Crystal; System; Functional; Remark; Initial-state chemical shift of the In 1s binding energy from its mean in the defect-free film [eV]; Initial-state ΔBE(In 1s) vs. the same atom without the defect [eV]
amorphous In-Ga-Zn oxide (In:Ga:Zn = 4:2:3); "In atom (bonded to 5 O; 3.22 Å from the defect) at interstitial H (charge -1; as H on metal; nearest metals Zn at 1.6 Å, Zn at 2.0 Å, Ga at 2.5 Å, In at 3.2 Å and In at 3.2 Å)"; r2SCAN; "not checked against measurements; a learned potential made the glass; usually not the lowest form at this charge; without the cell's charged background, about 0.2 eV higher per unit of positive charge; with the core hole its sign may differ"; -0.09; 0.02
a-InGaZnO4 (cooling rate 270 K/ps); "In atom (bonded to 5 O and 1 H; to 5 O without the defect; 1.87 Å from the defect) at interstitial H (charge -1; as H on metal; nearest metals Zn at 1.7 Å, In at 1.9 Å, Zn at 2.6 Å, Ga at 2.8 Å and Ga at 3.0 Å)"; r2SCAN; "not checked against measurements; a learned potential made the glass; usually not the lowest form at this charge; without the cell's charged background, about 0.2 eV higher per unit of positive charge; with the core hole its sign may differ"; -0.44; -0.48
In-Ga-Zn oxide (amorphous, 10:1:1 metal atomic ratio); "In atom (bonded to 6 O; 3.46 Å from the defect) at interstitial H (charge -1; as H on metal; nearest metals In at 1.7 Å, In at 2.2 Å, Zn at 2.3 Å, Zn at 3.4 Å and In at 3.5 Å)"; r2SCAN; "not checked against measurements; a learned potential made the glass; usually not the lowest form at this charge; includes a lasting rearrangement of the glass; without the cell's charged background, about 0.2 eV higher per unit of positive charge; with the core hole its sign may differ"; 0.13; 0.16
In-Ga-Zn oxide (amorphous, 2:1:1 metal atomic ratio); "In atom (neighbours O at 2.06, 2.16, 2.17 and 2.21 Å; H at 1.78 Å; nearest metal Zn at 3.09 Å; 1.78 Å from the defect) at interstitial H (charge -1; as H on metal; nearest metals In at 1.8 Å, In at 2.3 Å, Zn at 2.4 Å, Zn at 3.0 Å and Zn at 3.1 Å)"; r2SCAN; "not checked against measurements; a learned potential made the glass; usually not the lowest form at this charge; without the cell's charged background, about 0.2 eV higher per unit of positive charge; with the core hole its sign may differ"; 0.12; -0.32